When IrAl<sub>3</sub> intermetallic (P6<sub>3</sub>/mmc) (Na<sub>3</sub>As structure, under uniaxial tensile stress along [0001]) is calculated with r2SCAN, the stiffness of the softest long-wavelength acoustic mode at a tensile strain of 12.5% is 25.4 GPa.